Computed values

Formula	System	Functional	Remark	Initial-state Zn 1s core-level binding energy shift relative to the Zn average in the defect-free film [eV]	Zn 1s binding energy shift in the initial-state approximation, relative to the same atom without the defect [eV]
amorphous In-Zn oxide (In:Zn = 1:2)	Zn atom (bonded to 5 O; 3.87 Å from the defect) at an O vacancy holding one H (charge +1; as H on metal; the missing O was bonded to 4 Zn; nearest metals Zn at 1.8 Å, Zn at 1.8 Å, Zn at 2.0 Å, Zn at 2.4 Å and Zn at 3.1 Å)	r2SCAN	not checked against measurements; a learned potential made the glass; without the cell's charged background, about 0.2 eV higher per unit of positive charge; with the core hole its sign may differ	0.28	0.20
amorphous phase of In-Ga-Zn-O with 2:1:3 cation stoichiometry	Zn atom (bonded to 4 O; 3.94 Å from the defect) at an O vacancy with one H 2.6 Å away (charge -1; as H on metal; the missing O was bonded to 3 In and 1 Zn; the metals nearest to the vacant site are In at 1.8 Å, Zn at 2.3 Å, In at 2.3 Å, In at 2.6 Å and Zn at 2.8 Å)	r2SCAN	not checked against measurements; a learned potential made the glass; it may ionize in a larger cell; metals trap two of the electrons, and in HSE06 such forms are almost never as stable as charge +1; without the cell's charged background, about 0.2 eV higher per unit of positive charge; with the core hole its sign may differ	0.17	0.05
amorphous In-Zn oxide (In:Zn = 1:5)	Zn atom (bonded to 4 O; 3.55 Å from the defect) at an O vacancy holding two H (charge +2; as one H on metal and a hydroxyl; the missing O was bonded to 4 Zn; nearest metals Zn at 1.7 Å, Zn at 2.0 Å, Zn at 2.2 Å, Zn at 2.6 Å and In at 3.1 Å)	r2SCAN	not checked against measurements; a learned potential made the glass; includes a lasting rearrangement of the glass; without the cell's charged background, about 0.2 eV higher per unit of positive charge; with the core hole its sign may differ	0.72	0.51
Ga-Zn-O in the amorphous phase (Ga:Zn at. ratio 1:5)	Zn atom (with a share of the trapped electrons; neighbours O at 1.79, 1.83 and 2.50 Å; nearest metal Zn at 2.81 Å; 2.21 Å from the defect) at an O vacancy (charge 0; the missing O was bonded to 1 Ga and 2 Zn; nearest metals Ga at 1.5 Å, Zn at 1.5 Å, Zn at 2.2 Å, Zn at 3.2 Å and Zn at 3.6 Å)	r2SCAN	not checked against measurements; a learned potential made the glass; with the core hole its sign may differ	1.26	1.41
Ga-Zn-O in the amorphous phase (Ga:Zn at. ratio 1:1)	Zn atom (bonded to 4 O; 2.54 Å from the defect) at interstitial H (charge -1; as a hydroxyl; nearest metals Zn at 2.5 Å, Ga at 2.5 Å, Zn at 2.5 Å, Ga at 2.6 Å and Ga at 3.0 Å)	r2SCAN	not checked against measurements; a learned potential made the glass; metals trap two of the electrons; includes a lasting rearrangement of the glass; without the cell's charged background, about 0.2 eV higher per unit of positive charge; with the core hole its sign may differ	0.36	0.56
amorphous phase of In-Ga-Zn-O with 1:3:6 cation stoichiometry	Zn atom (bonded to 4 O; 2.77 Å from the defect) at interstitial H (charge +1; as a hydroxyl; nearest metals Zn at 2.2 Å, Zn at 2.4 Å, Ga at 2.4 Å, In at 2.7 Å and Zn at 2.8 Å)	r2SCAN	not checked against measurements; a learned potential made the glass; without the cell's charged background, about 0.2 eV higher per unit of positive charge; with the core hole its sign may differ	-0.29	0.01
amorphous In-Ga-Zn oxide (In:Ga:Zn = 1:1:2)	Zn atom (bonded to 4 O; 2.62 Å from the defect) at interstitial H (charge -1; as H on metal; nearest metals Zn at 1.6 Å, Zn at 1.9 Å, Ga at 2.5 Å, Zn at 2.6 Å and Ga at 3.0 Å)	r2SCAN	not checked against measurements; a learned potential made the glass; usually not the lowest form at this charge; without the cell's charged background, about 0.2 eV higher per unit of positive charge; with the core hole its sign may differ	-0.36	0.05
amorphous phase of In-Ga-Zn-O with 2:1:2 cation stoichiometry	Zn atom (bonded to 4 O; 3.40 Å from the defect) at an O vacancy holding one H (charge +1; as H on metal; the missing O was bonded to 2 In and 1 Ga; nearest metals In at 2.0 Å, Ga at 2.0 Å, In at 2.1 Å, Ga at 3.2 Å and Zn at 3.6 Å)	r2SCAN	not checked against measurements; a learned potential made the glass; includes a lasting rearrangement of the glass; without the cell's charged background, about 0.2 eV higher per unit of positive charge; with the core hole its sign may differ	0.18	-0.11